Sc-substituted rutile TiO$_2$ (8-f.u. supercell, 2 Sc_Ti, 1 oxygen vacancy), lowest-energy ordering sampled, (001) thin film, biaxial misfit strain of -2%, Imm2 structure, undistorted rutile axes labeled so that a ≤ b by r2SCAN+rVV10 (remark: this method missed its lab check; r2SCAN+rVV10 missed a lab check of how strain shifts anatase's soft mode; undoped rutile TiO2 comes out much too soft) => soft-mode frequency along a 225 cm-1, soft-mode frequency along b 225 cm-1, soft-mode frequency along c 266 cm-1, soft-mode share of the ionic permittivity along a 0.27, soft-mode share of the ionic permittivity along b 0.27, soft-mode share of the ionic permittivity along c 0.44